Calculations on ScZnAsO in R-3m with BLYP yield a computed smallest direct gap of 0.905 eV. With GGA-PBEsol, we obtain for Au3TaTe4 in P-43m (lattice parameters set to Ag3TaTe4 values) a computed smallest direct gap of 1.337 eV.